First-principles data

Calculations on a normal near-interfacial Si-Si bond (O added) in SiO2-on-Si(001) model 3 (in the silicon, 1.6 Å away from interface 1) with HISS (remark: one site in one model; one charge is only metastable; the defect moves or rebonds away from this site; the same calculation in HSE06 missed its lab check) yield a thermodynamic transition level ε(+2/0) relative to the Si valence band maximum of -0.24 eV.